Crystal  Space group  Case  Method  Remark  Magnetic moment per atom [μB/atom]
monoclinic Co4 Fe1 Pd4  C2/m  -  DFT (PBEsol)  -  1.3
FeNi6  R-3  (10-11) surface, 12.3 Å film  HLE17  -  0.9
Mn2Fe2PdNi3  P4/mmm  (110) surface, 7.5 Å film  DFT (PBEsol)  -  1.9
hexagonal Fe2 Mo1(10-10) surface  P63/mmc  film thickness 12.0 Å  vdW-DF2  -  0.5
orthorhombic Al5 Co1 Cu2 Ru1(0 1 0) surface  Imm2  film thickness 6.2 Å  DFT (PBEsol)  -  0.0
thortveitite-type cobalt(II) pyroarsenate  -  -  r2SCAN meta-GGA  -  0.5
trigonal Ba1 Ir1 O6 Pd1  P312  -  BEEF-vdW  -  0.3
monoclinic O7 V2 Y2  C2/m  -  HISS  -  0.2
Co2 Ir3 W1  -  film with its surfaces parallel to the (110) planes, around 8 Å in thickness, indices relative to the ordered structure's axes, outermost Co exchanged for Cu  BEEF-vdW  -  0.3
MgCo5Ga4  P4/mmm  (110) surface, 8.1 Å film  HSE06 hybrid DFT  -  0.8
orthorhombic Cr1 O4 W1  Cmmm  -  HSE06 hybrid DFT  not the ground state  0.5
rhombohedral Fe2 Mn1 Ni2(0001) surface  R-3m  film thickness 4.0 Å  HSE06 hybrid DFT  doubtful: the cells may be in different spin or electronic states, so their differences needn't come from the stated change  2.5